With PET-OMat-S (machine-learned potential), we obtain for monoclinic PdPtHgTe3 in C2/m a K_0 of 50 GPa. Calculations on rhombohedral PtNi3Al4 in R3 with PBE (remark: doubtful) yield an electronic density of states near the Fermi level (within about 0.4 eV) of 0.278 states/eV per atom.